At the PBE level, Cd₃Pt₃Ge₂ in Pmm2 (remark: doubtful) shows a density of states within about 0.2 eV of the Fermi energy of 0.296 states/eV per atom.
At the PBEsol level, ZrCu in Cmcm (+3% (100) biaxial strain) shows a density of states within about 0.2 eV of the Fermi energy of 1.040 states/eV per atom, a Fermi velocity averaged over the Fermi surface of 2.347 10⁵ m/s, a total energy per atom referenced to zero strain of 16.66 meV per atom and an average in-plane stress (tensile positive) of 4.869 GPa.
According to PBE, CoRe₂Si in F4̄3m has a density of states within about 0.2 eV of the Fermi energy of 0.619 states/eV per atom, a Fermi velocity averaged over the Fermi surface of 3.091 10⁵ m/s, a spin polarization around the Fermi energy of -16.70 % and a largest single-site spin moment (m_max) of 1.461 μB.
According to PBEsol, VInTl₂F₆ in Fm3̄m has a density of states within about 0.2 eV of the Fermi energy of 0.745 states/eV per atom, a spin polarization around the Fermi energy of 100 % and a largest single-site spin moment (m_max) of 1.787 μB.
According to r²SCAN, a two-dimensional structure of ZrSeTe (under an in-plane biaxial strain of -1.5%) has a density of states within about 0.2 eV of the Fermi energy of 0.141 states/eV per atom, a total energy per atom referenced to zero strain of 5.137 meV per atom and a mean in-plane stress (σ_xx + σ_yy)/2 (negative in compression) of -1.069 N/m.
According to r²SCAN, MoNbAs₂ in P6̄m2 ([11̄00]–[112̄0] shear strain: +1.2%) has a density of states within about 0.2 eV of the Fermi energy of 0.652 states/eV per atom.
At the RPBE level, RuSi2 in Fm-3m (on the lattice of CoSi2) shows a density of states within about 0.2 eV of the Fermi energy of 0.613 states/eV per atom and a Fermi velocity averaged over the Fermi surface of 6.436 10⁵ m/s.
At the MS2 level, a two-dimensional structure of TaS₂ (tantalum(IV) sulfide) shows a density of states within about 0.2 eV of the Fermi energy of 0.481 states/eV per atom.
According to PBE, Zn₂CdCoO₄ in Pm (remark: doubtful) has a density of states within about 0.2 eV of the Fermi energy of 0.171 states/eV per atom and a spin polarization around the Fermi energy of -84.15 %.
According to r²SCAN, LiGa in Fd-3m (on the lattice of LiAl) (remark: doubtful) has a density of states within about 0.2 eV of the Fermi energy of 0.091 states/eV per atom.
At the PBE level, NbZrSnBaO₆ in P4mm shows a density of states within about 0.2 eV of the Fermi energy of 0.296 states/eV per atom.
According to optB88-vdW, InBP₂ in P3̄m1 has a density of states within about 0.2 eV of the Fermi energy of 0.341 states/eV per atom.
According to LAK, Pd₂GeAl in C222 (lattice parameters set to Pd₂GeSi values) has a density of states within about 0.2 eV of the Fermi energy of 0.433 states/eV per atom and a Fermi velocity averaged over the Fermi surface of 6.117 10⁵ m/s.
According to PBEsol, PtNiFe₂B₄ in Pm has a density of states within about 0.2 eV of the Fermi energy of 0.362 states/eV per atom, a spin polarization around the Fermi energy of -30.66 % and a largest single-site spin moment (m_max) of 0.430 μB.
According to PBE, B2 RuTi in Pm3̄m (+2.4% (111) biaxial strain) has a density of states within about 0.2 eV of the Fermi energy of 0.277 states/eV per atom, a Fermi velocity averaged over the Fermi surface of 6.089 10⁵ m/s, a total energy per atom referenced to zero strain of 15.02 meV per atom and an average in-plane stress (tensile positive) of 7.428 GPa.
According to PBEsol, BiCuSe₂ in P3m1 has a density of states within about 0.2 eV of the Fermi energy of 0.433 states/eV per atom.
At the r²SCAN level, RuMoSi in F4̄3m shows a density of states within about 0.2 eV of the Fermi energy of 0.150 states/eV per atom and a Fermi velocity averaged over the Fermi surface of 3.405 10⁵ m/s.
According to LDA, MoNbS₂Se₂ in P6̄m2 (+3% (0001) biaxial strain) has a density of states within about 0.2 eV of the Fermi energy of 0.507 states/eV per atom.
According to PBE, Mo₂CuCo in P4/mmm (lattice parameters set to CoCuAl₂ values) has a density of states within about 0.2 eV of the Fermi energy of 1.393 states/eV per atom, a Fermi velocity averaged over the Fermi surface of 2.726 10⁵ m/s and a largest single-site spin moment (m_max) of 0.001 μB.
At the PBEsol level, NiTiSi₂ in P4/mmm shows a density of states within about 0.2 eV of the Fermi energy of 0.478 states/eV per atom, a Fermi velocity averaged over the Fermi surface of 4.068 10⁵ m/s, a G_VRH of 51.72 GPa, a Young's modulus (Voigt–Reuss–Hill average) of 141.0 GPa, a stiffness matrix element C11 of 215.1 GPa and a stiffness matrix element C12 of 178.3 GPa.
At the PBE level, A15 GaCr₃ (lattice parameters set to V₃Ga values) shows a density of states within about 0.2 eV of the Fermi energy of 0.807 states/eV per atom and a largest single-site spin moment (m_max) of 0.000 μB.
According to rSCAN, CuSiSb2 in P4/mmm has a density of states within about 0.2 eV of the Fermi energy of 0.469 states/eV per atom.
According to PBEsol, NiAgAsCl in R3m has a density of states within about 0.2 eV of the Fermi energy of 0.576 states/eV per atom and a Fermi velocity averaged over the Fermi surface of 3.443 10⁵ m/s.
According to PBE, ordered Mo₀.₂₅W₀.₇₅ in P2/m (lattice parameters set to TaW₃ values) has a density of states within about 0.2 eV of the Fermi energy of 0.492 states/eV per atom and a Fermi velocity averaged over the Fermi surface of 7.079 10⁵ m/s.